DFT results

Q: What does HSE12 give for PdMgSrGe₂ (I-4m2, tetragonal)?
A: The electronic density of states near the Fermi level (within about 0.4 eV) is 0.263 states/eV per atom.

Q: What does PBEsol give for In₃Au₆Sb₂ (P2₁/c, monoclinic)?
A: The compression modulus is 83 GPa.

Q: What does HSE06 give for a neutral Ti vacancy (7-fold site) in Ti4Ir2Co (R-3m) (28-atom cell) (remark: doubtful)?
A: The total magnetic moment per cell is 3.377 Bohr magnetons.

Task: estimate the HSE06 result for neutral V_Pd (site 1 of 4) in BiPd₉Nb₂ (P4/mmm, tetragonal) (24-atom cell).
Answer: electronic density of states near the Fermi level (within about 0.4 eV) 0.429 states/eV per atom

Task: estimate the r²SCAN+D4 result for Bi_Zn (site 2 of 6) in Zn₆CdS₇ (R3m, rhombohedral) (1 in 18).
Answer: energy of substitution 3.3 eV

Task: estimate the PBEsol result for NiSO (P4/nmm).
Answer: electronic density of states near the Fermi level (within about 0.4 eV) 0.833 states/eV per atom

Q: What does HSE06 give for the ZnTi₅Sb₂(101) surface (I4/mcm, tetragonal) (9.2 Å film)?
A: The electronic density of states near the Fermi level (within about 0.2 eV) is 0.613 states/eV per atom.

Q: What does PET-MAD-S 1.6 (machine-learned potential) give for neutral V_Ba in Zn₄PtBa (Pmma, orthorhombic) (24-atom cell, from the pure elements)?
A: The formation energy is 2.8 eV.

Task: estimate the PET-MAD-S 1.6 (machine-learned potential) result for neutral V_Zr (site 4 of 4) in TiZr₄HfN₆ (Pm, monoclinic) (24-atom cell, from the pure elements).
Answer: formation energy 2.8 eV

Q: What does HSE06 give for Lu₄Sr₃O₉ (R3, rhombohedral)?
A: The volume is 16 Å3/atom.

Q: What does PBEsol give for the (110) surface of InNiBi (F-43m) (6.7 Å film)?
A: The electronic density of states near the Fermi level (within about 0.2 eV) is 0.665 states/eV per atom.

Q: What does r2SCAN give for the Sn₂Ag₈Mg(001) surface (C2/m, monoclinic) (12.7 Å film)?
A: The electronic density of states near the Fermi level (within about 0.2 eV) is 0.328 states/eV per atom.

Q: What does PBEsol give for Hf_Nb in Al₃PdNb₂ (P6₃/mmc, hexagonal) (1 in 12)?
A: The energy of substitution is -0.2 eV.

Q: What does SOGGA11 give for BaSb2P (C2/m) (remark: doubtful: it relaxed to a cell whose proportions differ from the given one's by over 8%)?
A: The ΔE_f is -0.5 eV atom⁻¹.

Q: What does HSE12s give for LiB₆C (Amm2, orthorhombic)?
A: The volume is 7 Å3/atom.

Q: What does vdW-DF3-opt1 give for Pb_Si in Cu₆CaSi₂ (P4/mmm, tetragonal) (1 in 8)?
A: The electronic density of states near the Fermi level (within about 0.4 eV) is 0.301 states/eV per atom.

Task: estimate the r²SCAN+D3(BJ)-ATM+SOC result for the (11-20) surface of Ta2AlC (R3m) (6.1 Å film).
Answer: electronic density of states near the Fermi level (within about 0.2 eV) 0.478 states/eV per atom

Task: estimate the r²SCAN+D3(BJ) result for Ge substituting for Ta (site 2 of 2) in 6R-TaSe2 (R3m) (1 in 8).
Answer: electronic density of states near the Fermi level (within about 0.4 eV) 0.417 states/eV per atom

Task: estimate the HSE06 result for a rhenium-for-tin substitution in RhSn2 (I4/mcm) (1 in 16).
Answer: electronic density of states near the Fermi level (within about 0.4 eV) 0.395 states/eV per atom

Task: estimate the HSE06 result for the Al₄CdAs₄Se(11-20) surface (R3m, rhombohedral) (6.1 Å film).
Answer: E_surf 0.7 J/m²

Q: What does HSE06 give for neutral Sn_Ge (site 1 of 2) in ordered Sn₀.₂₅Si₀.₂₅Ge₀.₅ (C222, orthorhombic) (24-atom cell, from the pure elements) (remark: doubtful: it includes the strain energy of another functional's geometry)?
A: The formation energy is 0.3 eV.

Task: estimate the PBEsol result for the (100) surface of LaNi9In2 (P4/mbm) (12.3 Å film).
Answer: E_surf 2.0 J/m²

Task: estimate the optB88-vdW result for Ca2Zn3GaGe4 (C222).
Answer: electronic density of states near the Fermi level (within about 0.4 eV) 0.264 states/eV per atom

Task: estimate the HSE06 result for the AgPt₂Te₃(0001) surface (P-3m1, trigonal) (10.3 Å film).
Answer: ionisation energy 4.9 eV

Task: estimate the LDA result for the RuHf₂(110) surface (P4/mmm, tetragonal) (6.8 Å film).
Answer: WF 4.0 eV

Q: What does PBEsol give for ordered InP₀.₄Sb₀.₆ (Immm, orthorhombic)?
A: The compression modulus is 63 GPa.

Task: estimate the PET-OMat-S (machine-learned potential) result for Sb_Sn (site 2 of 2) in Sn₃Sr₉O₂ (P-3m1, trigonal) (1 in 6).
Answer: energy of substitution -0.4 eV

Q: What does HISS give for Zn₆AuCuIr₄ (C2/m, monoclinic)?
A: The volume is 14 Å3/atom.

Task: estimate the r2SCAN result for the Ta₂Ti₃C₄(001) surface (C2/m, monoclinic) (6.5 Å film).
Answer: WF 3.8 eV

Task: estimate the N12 result for W_Mo in MoNb₄Si₃ (C2/c, monoclinic) (1 in 4) (remark: doubtful: it includes the strain energy of another functional's geometry).
Answer: energy of substitution 0.3 eV

Q: What does PBEsol+U give for CuCa₂O₃ (Immm, orthorhombic)?
A: The electronic density of states near the Fermi level (within about 0.2 eV) is 0.117 states/eV per atom.

Q: What does r²SCAN+rVV10 give for neutral V_F in NbFeF₆ (Fm-3m, cubic) (32-atom cell)?
A: The electronic density of states near the Fermi level (within about 0.4 eV) is 0.262 states/eV per atom, the spin polarization ratio near the Fermi energy is -99.94 %, the total magnetic moment per cell is 11 Bohr magnetons and the largest on-site spin moment is 3.684 Bohr magnetons.